First-principles data

| Compound | Case | Functional | Remark | Result |
|---|---|---|---|---|
| bare Mo(110) | reaction MoCp2H2 → MoH(C5H5)2* + H* (MoCp2H2 = bis(cyclopentadienyl)dihydridomolybdenum), 1.12 nm² cell, gas at 10 Pa | transition-state theory on rev-vdW-DF2//r2SCAN+rVV10 | this method missed its lab check on sticking probabilities; a lower path may exist; the saddle may be that of another motion | log10 of the reaction probability per collision (250 °C) 0.0 |
| amorphous WO3, OH coverage 4.1 nm⁻² (native WOx model) | reaction O-H* + HfCp(NMe2)3 → O-Hf(C5H5)(NMe2)2* + HNMe2 (HfCp(NMe2)3 = (cyclopentadienyl)tris(dimethylamido)hafnium), lateral cell area 1.46 nm², under 10 Pa of gas | transition-state theory on optB88-vdW//r2SCAN+rVV10 | r2SCAN+rVV10 missed its lab check on sticking probabilities; an upper limit; no saddle was found; one patch of a glass that a learned potential made | log10 of the reaction probability per collision (250 °C) 0.0 |
| clean W(110) surface | reaction Mo(PhEt)2 → C16H19Mo* + H* (by C-H scission; Mo(PhEt)2 = bis(ethylbenzene)molybdenum) at a full inhibitor layer of bis(dimethylamino)dimethylsilane (bound by SiMe2(NMe2)2 → SiC4H12N* + C2H6N*; 1.3 per nm²), less one molecule per cell,, lateral cell area 1.48 nm², under 10 Pa of gas | transition-state theory on optB88-vdW//r2SCAN+rVV10 | not checked against measurements; a structure isn't fully relaxed; with estimated vibrations | log10 of the reaction probability per collision (250 °C) 0.0 |
| amorphous SiO2 with 4.1 OH per square nanometre, following O-H* + MoO2Br2 → O-MoO2Br* + HBr | reaction MoO2Br* + H2 → MoHO2* + HBr, lateral cell area 1.45 nm², under 10 Pa of gas | transition-state theory on optB88-vdW//r2SCAN+rVV10 | not checked against measurements; no saddle was found; one patch of a glass that a learned potential made; the reference surface relaxed to a lower form; the slab has a lower form | log10 of the reaction probability per collision (250 °C) -13.7 |
| bare TiN(100) slab | reaction [C4H9S]* + TiCl4 → Cl* + [C4H9S]TiCl3 at a full inhibitor layer of butanethiol (bound by BuSH → C4H9S* + ½ H2; 5.6 per nm²), less one molecule per cell,, lateral cell area 1.78 nm², under 10 Pa of gas | transition-state theory on rev-vdW-DF2//r2SCAN+rVV10 | not checked against measurements; from a constrained structure, not a true saddle; the reference layer relaxed to a lower form; with estimated vibrations | log10 of the reaction probability per collision (250 °C) -14.4 |
| clean Ru(0001) surface | reaction EtI → C2H4* + I* + H* (in which further bonds part too; EtI = iodoethane), lateral cell area 1.01 nm², under 10 Pa of gas | transition-state theory on rev-vdW-DF2//r2SCAN+rVV10 | this method missed its lab check on sticking probabilities; a lower path may exist; a structure isn't fully relaxed; its electronic state is in doubt | log10 of the reaction probability per collision (250 °C) 0.0 |
| amorphous TiO2 with 4.1 OH per nm² | reaction Ru(PhEt)(Et-chd) → Ru(PhEt)* + Et-chd (Ru(PhEt)(Et-chd) = (1-ethyl-1,4-cyclohexadiene)(ethylbenzene)ruthenium), 1.46 nm² cell, gas at 10 Pa | transition-state theory on HSE06-D3(BJ)//r2SCAN+rVV10 | r2SCAN+rVV10 missed its lab check on sticking probabilities; a higher saddle may lie on the way; a lower path may exist; an upper limit; its electronic state is in doubt; may be too low, as electrons probably enter the slab's coarsely sampled conduction band; one patch of a glass that a learned potential made | log10 of the reaction probability per collision (250 °C) -5.6 |
| gas-phase reaction MoOF4 + SiF(OH)(OSiH3)2 → MoO(OSiF(OSiH3)2)F3 + HF | second reactant: a molecular model of a silanol beside a fluoride; surface modeled: silica | transition-state theory with Eckart tunneling on ωB97M-V//ωB97X-D3(BJ) (ωB97X-V for some structures) | not checked against measurements | log10 of the reaction probability per collision (100 °C, high-pressure limit) -8.7; log10 of the reaction probability per collision (200 °C, high-pressure limit) -8.4; log10 of the reaction probability per collision (300 °C, high-pressure limit) -8.1; log10 of the reaction probability per collision (400 °C, high-pressure limit) -7.9 |
| gas-phase abstraction Ru(EtCp)(dmpd) + CH3 → Ru(cyclo[C(CH2CH2)CHCHCHCH])(dmpd) + CH4 | dmpd: 2,4-dimethylpentadienyl | transition-state theory with Eckart tunneling on ωB97M-V//ωB97X-D3(BJ) | not checked against measurements | log10 of the reaction probability per collision (100 °C, high-pressure limit) -11.4; log10 of the reaction probability per collision (200 °C, high-pressure limit) -10.0; log10 of the reaction probability per collision (300 °C, high-pressure limit) -9.1; log10 of the reaction probability per collision (400 °C, high-pressure limit) -8.4 |
| gas-phase reaction Ru(cyclo[CHCHCHCHN])(EtCp) + Si(NH2)4 → Ru(EtCp)(NH2) + Si(NH2)3(cyclo[NCHCHCHCH]) | second reactant: a molecular model of an amino group; surface modeled: silicon nitride | transition-state theory with Eckart tunneling on ωB97M-V//ωB97X-D3(BJ) | not checked against measurements; in ωB97M-V at 300 °C it's limited by the products' separation, so only an upper bound | log10 of the reaction probability per collision (100 °C, high-pressure limit) -25.7; log10 of the reaction probability per collision (200 °C, high-pressure limit) -19.9; log10 of the reaction probability per collision (300 °C, high-pressure limit) -16.2; log10 of the reaction probability per collision (400 °C, high-pressure limit) -14.0 |
| amorphous Al2O3 surface with an OH density of 7.2 nm⁻² | reaction O-H* + Hf(NEtMe)4 → O-Hf(NEtMe)3* + HNEtMe (Hf(NEtMe)4 = tetrakis(ethylmethylamido)hafnium), lateral cell area 2.22 nm², under 10 Pa of gas | transition-state theory on ωB97M-V//r2SCAN+rVV10 | r2SCAN+rVV10 missed its lab check on sticking probabilities; an upper limit; no saddle was found; one patch of a glass that a learned potential made; the slab has a lower form; with estimated vibrations | log10 of the reaction probability per collision (250 °C) 0.0 |
| the gas-phase protolysis SnCl4 + N2H4 → Sn(NH2NH)Cl3 + HCl | - | transition-state theory with Eckart tunneling on ωB97M-V//ωB97X-D3(BJ) | this method missed its lab check on rates | log10 of the reaction probability per collision (100 °C, high-pressure limit) -12.3; log10 of the reaction probability per collision (200 °C, high-pressure limit) -10.6; log10 of the reaction probability per collision (300 °C, high-pressure limit) -9.6; log10 of the reaction probability per collision (400 °C, high-pressure limit) -8.8 |
| gas-phase reaction HF + Si(OCH3)(OSiH3)3 → CH3OH + SiF(OSiH3)3 | second reactant: a molecular model of a methoxy group; surface modeled: silica | transition-state theory with Eckart tunneling on ωB97M-V//ωB97X-D3(BJ) | not checked against measurements | log10 of the reaction probability per collision (100 °C, high-pressure limit) -12.7; log10 of the reaction probability per collision (200 °C, high-pressure limit) -11.2; log10 of the reaction probability per collision (300 °C, high-pressure limit) -10.1; log10 of the reaction probability per collision (400 °C, high-pressure limit) -9.4 |
| hydroxylated m-ZrO2(-111) slab carrying 4.5 bridging OH per nm² | reaction OH* + AcOH → OAc* + H2O (AcOH = acetic acid), lateral cell area 1.33 nm², under 10 Pa of gas | transition-state theory on r2SCAN+rVV10 | this method missed its lab check on sticking probabilities; an upper limit; no saddle was found | log10 of the reaction probability per collision (250 °C) 0.0 |
| amorphous Si3N4, surface groups: 4.3 NH2/nm² + 4.3 NH/nm² | reaction N-H* + MoCl5 → N-MoCl4* + HCl at a full inhibitor layer of dichlorodimethylsilane (bound by SiMe2Cl2 + H* → SiC2H6Cl* + HCl; 2.6 per nm²), lateral cell area 1.16 nm², under 10 Pa of gas | transition-state theory on rev-vdW-DF2//r2SCAN+rVV10 | not checked against measurements; from a constrained structure, not a true saddle; its edge-sharing tetrahedra may be unusually reactive; one patch of a glass that a learned potential made; the slab has a lower form; with estimated vibrations | log10 of the reaction probability per collision (400 °C) -9.9 |
| amorphous Ta2O5 surface with an OH density of 4.7 nm⁻² | reaction [C2H3O2]H* + Hf(NMe2)4 → [C2H3O2]Hf(NMe2)3* + HNMe2 (Hf(NMe2)4 = tetrakis(dimethylamido)hafnium) at a full inhibitor layer of acetic acid (bound by AcOH + OH* → C2H3O2* + H2O; 3.9 per nm²), lateral cell area 1.27 nm², under 10 Pa of gas | transition-state theory on rev-vdW-DF2//r2SCAN+rVV10 | not checked against measurements; an upper limit; one patch of a glass that a learned potential made; the slab has a lower form; with estimated vibrations | log10 of the reaction probability per collision (250 °C) 0.0 |
| WOCl4 + SiHCl3 → WO(SiCl3)Cl3 + HCl (silylation, gas phase) | - | transition-state theory with Eckart tunneling on ωB97M-V//ωB97X-D3(BJ) | not checked against measurements | log10 of the reaction probability per collision (100 °C, high-pressure limit) -27.7; log10 of the reaction probability per collision (200 °C, high-pressure limit) -23.1; log10 of the reaction probability per collision (300 °C, high-pressure limit) -20.0; log10 of the reaction probability per collision (400 °C, high-pressure limit) -17.8 |
| the gas-phase oxygen transfer CuCl + N2O → CuOCl + N2 | - | transition-state theory with Eckart tunneling on ωB97M-V//ωB97X-D3(BJ) | this method missed its lab check on rates; spin-contaminated; needs a change of spin, so may be far slower | log10 of the reaction probability per collision (100 °C, singlet path, high-pressure limit) -16.0; log10 of the reaction probability per collision (200 °C, singlet path, high-pressure limit) -13.2; log10 of the reaction probability per collision (300 °C, singlet path, high-pressure limit) -11.4; log10 of the reaction probability per collision (400 °C, singlet path, high-pressure limit) -10.0 |
| abstraction reaction TaF5 + SiCl3 → TaF4 + SiCl3F in the gas phase | - | transition-state theory with Eckart tunneling on ωB97M-V//ωB97X-D3(BJ) | not checked against measurements; a lower saddle may exist; strong spin-orbit coupling is left out | log10 of the reaction probability per collision (100 °C, high-pressure limit) -7.6; log10 of the reaction probability per collision (200 °C, high-pressure limit) -7.2; log10 of the reaction probability per collision (300 °C, high-pressure limit) -6.9; log10 of the reaction probability per collision (400 °C, high-pressure limit) -6.7 |
| formation of SiCl(CH3)2(N(CH3)2) and SiH2ClCH3 by gas-phase ligand metathesis of Si(CH3)3(N(CH3)2) with SiH2Cl2 | - | transition-state theory with Eckart tunneling on ωB97M-V//ωB97X-D3(BJ) | not checked against measurements | log10 of the reaction probability per collision (100 °C, high-pressure limit) -31.7; log10 of the reaction probability per collision (200 °C, high-pressure limit) -26.4; log10 of the reaction probability per collision (300 °C, high-pressure limit) -22.9; log10 of the reaction probability per collision (400 °C, high-pressure limit) -20.4 |
| Cu2O(100) with 5.6 bridging OH per nm² (a model of copper's native oxide) | reaction [C4H9S]* + Ru(EtCp)2 → EtCp* + [C4H9S]Ru(EtCp) (Ru(EtCp)2 = bis(ethylcyclopentadienyl)ruthenium) at a full inhibitor layer of butanethiol (bound by BuSH + OH* → C4H9S* + H2O; 5.6 per nm²), 1.43 nm² cell, gas at 10 Pa | transition-state theory on r2SCAN+rVV10 | not checked against measurements; a surface atom is drawn up, over an unknown barrier; an inhibitor lifts off the surface, over an unknown barrier; from a constrained structure, not a true saddle; with estimated vibrations | log10 of the reaction probability per collision (250 °C) -59.1 |
| abstraction reaction IrH(CO)4 + CH3 → Ir(CO)4 + CH4 in the gas phase | - | transition-state theory with Eckart tunneling on ωB97M-V//ωB97X-D3(BJ) | not checked against measurements; strong spin-orbit coupling is left out | log10 of the reaction probability per collision (100 °C, high-pressure limit) -4.5; log10 of the reaction probability per collision (200 °C, high-pressure limit) -4.3; log10 of the reaction probability per collision (300 °C, high-pressure limit) -4.2; log10 of the reaction probability per collision (400 °C, high-pressure limit) -4.1 |
| the gas-phase protolysis Ga(CH3)3 + N2H4 → Ga(NH2NH)(CH3)2 + CH4 | - | transition-state theory with Eckart tunneling on ωB97M-V//ωB97X-D3(BJ) | this method missed its lab check on rates | log10 of the reaction probability per collision (100 °C, high-pressure limit) -13.3; log10 of the reaction probability per collision (200 °C, high-pressure limit) -11.6; log10 of the reaction probability per collision (300 °C, high-pressure limit) -10.4; log10 of the reaction probability per collision (400 °C, high-pressure limit) -9.5 |
| exchange reaction TiCl4(g) + Si2H6(g) → TiHCl3(g) + SiH3SiH2Cl(g) | - | transition-state theory with Eckart tunneling on ωB97M-V//ωB97X-D3(BJ) | not checked against measurements | log10 of the reaction probability per collision (100 °C, high-pressure limit) -20.9; log10 of the reaction probability per collision (200 °C, high-pressure limit) -17.4; log10 of the reaction probability per collision (300 °C, high-pressure limit) -15.1; log10 of the reaction probability per collision (400 °C, high-pressure limit) -13.4 |